[HSE06] Ti-substituted Pca2₁ Hf0.75Zr0.25O2, 3.12% of cation sites, zero pressure, one Hf23Zr8TiO64 SQS: tr(ε^S)/3 (static, relative) = 23.1, clamped static relative permittivity along a (long axis) = 20.0, κ along b (static, fixed strain) = 25.0, static dielectric constant along the polar c axis at fixed strain = 24.2
[PBEsol ΔSCF on r²SCAN+rVV10 geometries] non-crystalline HfO2 carrying 6.7 fluorine atoms per nm² of surface, Cl atom (bonded to Si, and to Hf of the surface) of intact adsorbed SiCl4, adsorption density 0.84 nm⁻² (remark: its lab check passed, but had no case like this; one small patch, and a learned potential made the glass; the surface is metastable, as it has a lower form; at best metastable, as a reacted form is lower): E_B(Cl 2p3/2) (adsorbate-free surface E_vac = 0, calibrated to one experimental line) = 206.54 eV
[HISS] Mo substituting for Al near the interface of amorphous Al2O3 on single-layer MoS2, z = 2.9 Å into a-Al2O3 (z = 0 at interface 1), bonding neighbors: 4 O (remark: one site in one model; shallow levels aren't counted): stable charge state with the Fermi level at the VBM of monolayer MoS2 = 2 e, charge state with the lowest formation energy for E_F at the CBM of ML MoS2 = 1 e
[rev-vdW-DF2] reaction SiH4* + Cl* → SiH3* + HCl* on Ru/Si-terminated CsCl-type RuSi(110) precovered with 7.2 Cl per nm², lateral cell area: 0.97 nm² (remark: this method missed its lab check on clean surfaces' barriers; the surface itself rearranges; the layer rearranges into a higher form than its reference, and a lower one may exist): activation barrier with respect to the separately adsorbed reactants = 0.77 eV
[rev-vdW-DF2] adsorbed Ni(CO)4 on the Ni-terminated δ-phase Ni2Si(100) slab (lattice parameters b < a < c) with a preadsorbed N(CH3)2 coverage of 2.9 nm⁻², lateral cell area: 1.05 nm² (remark: this method missed its lab check on clean surfaces; the layer rearranges into a higher form than its reference, and a lower one may exist; an adsorbed state may be short-lived; it may split as it lands): adsorption energy (negative values indicate binding) = -1.67 eV, adsorption energy penalty vs. the clean surface (positive = weaker binding) = 0.36 eV
[r2SCAN] La/Mo co-doped tetragonal HfO2 (P42/nmc) with 12.5% La and 6.25% Mo on the cation sites, zero pressure, one Hf26La4Mo2O64 SQS (remark: not checked against measurements; the tetragonal cell is distorted, and is tetragonal only on average): mean optical dielectric constant = 4.77
[r²SCAN molecular dynamics] rearranged form of amorphous Si3N4 with F and NH, one impact of a neutral 25 eV Br atom, incident along the normal, on a line that passes 1.77 Å from H 0.7 Å above the top and 1.30 Å from N at the top, slab at 0 K (remark: one trajectory, not a mean; a learned potential made the glass): E_kin of the remaining atoms at the final time step (500 fs) = 5.23 eV, final ΔE_pot (t = 500 fs) = 4.84 eV, energy extracted by the damping forces emulating the rest of the solid over the whole 500 fs run = 15.28 eV
[r2SCAN] amorphous In-Ga-Zn oxide (In:Ga:Zn = 2:1:3), Ga atom (bonded to 4 O; 3.38 Å from the defect) at an O vacancy (charge 0; the missing O was bonded to 2 In and 1 Zn; nearest metals In at 2.0 Å, Zn at 2.3 Å, In at 2.6 Å, Zn at 2.6 Å and In at 3.0 Å) (remark: such values missed their lab check; a learned potential made the glass; it may ionize in a larger cell): C_Q (e²qQ/h) of ⁷¹Ga = 18.8 MHz, electric-field-gradient (EFG) asymmetry η = 0.59
[r²SCAN+rVV10 on rev-vdW-DF2 geometries] unmodified NiAl (110) surface, ordered monolayer of the amine C6H7N (R-NH2 → RNH2*, R = phenyl), packing density 3.46 molecules/nm², 2 per supercell (remark: not checked against measurements): energy change per molecule on reaction of the gas with the uncoated surface (negative if energy is released) = -1.04 eV, Φ_bare = 4.88 eV
[HSE06] quartz (SiO2) (P3_221, #154), Ga incorporated on the Si sublattice next to Ga incorporated on the Si sublattice (Ga_Si–Ga_Si), lowest-energy configuration for each charge state (remark: the supercell may bias an open shell's anisotropy; not checked against measurements): shift of the defect formation energy on -1.5% hydrostatic volume change, q = -1, Fermi level pinned at the valence band maximum = 58 meV, shift of the defect formation energy on +1.5% hydrostatic volume change, q = -1, Fermi level pinned at the valence band maximum = -56 meV, formation energy at -2% (001) biaxial strain relative to the unstrained crystal, charge state -1, Fermi level at the valence band maximum = 166 meV, formation energy at +2% (001) biaxial strain relative to the unstrained crystal, charge state -1, Fermi level at the valence band maximum = -183 meV, change in defect formation energy at -1% strain under uniaxial stress along [100] for charge state -1, most favorable orientation, Fermi level at the VBM = 28 meV, change in defect formation energy at +1% strain under uniaxial stress along [100] for charge state -1, most favorable orientation, Fermi level at the VBM = -71 meV
[PBEsol on rescaled r²SCAN geometries] zirconium silicide ZrSi2 (Cmcm, #63), free-standing 1.83 nm thick (001) film, 10-atomic-layer film with current flowing along [100] at 300 K (remark: not checked against measurements): ballistic Landauer conductance per unit width at μ − E_F = -0.2 eV = 8.23 G₀/nm, ballistic Landauer conductance per unit width at μ − E_F = -0.1 eV = 7.47 G₀/nm, ballistic Landauer conductance per unit width at μ − E_F = +0.1 eV = 4.86 G₀/nm, ballistic Landauer conductance per unit width at μ − E_F = +0.2 eV = 3.72 G₀/nm
[r2SCAN] amorphous mixed oxide of indium, gallium and zinc in the atomic proportions 5:1:3, In atom (bonded to 5 O; 2.30 Å from the defect) at an O vacancy (charge +2; the missing O was bonded to 2 In and 2 Zn; nearest metals In at 2.3 Å, In at 2.5 Å, Zn at 2.5 Å, Zn at 2.7 Å and Zn at 2.8 Å) (remark: not checked against measurements; a learned potential made the glass; includes a lasting rearrangement of the glass; without the cell's charged background, about 0.2 eV higher per unit of positive charge; with the core hole its sign may differ): initial-state In 1s core-level shift (CLS) from the mean In binding energy in the defect-free film = 0.62 eV, initial-state In 1s core-level binding energy shift relative to the same atom in the defect-free structure = 0.39 eV